When a Ga atom (bonded to 4 O; 1.83 Å from the defect) at an O vacancy holding one H (charge +1; as H on metal; the missing O was bonded to 2 Ga and 1 Zn; nearest metals Ga at 1.8 Å, Ga at 2.0 Å, Zn at 2.7 Å, Zn at 2.9 Å and Zn at 3.2 Å) in amorphous phase of InGaZnO₄ (3 K/ps quench) is calculated with r2SCAN (remark: such values missed their lab check; a learned potential made the glass), the ⁷¹Ga quadrupolar coupling constant C_Q is 26.8 MHz and the quadrupole asymmetry parameter η is 0.46.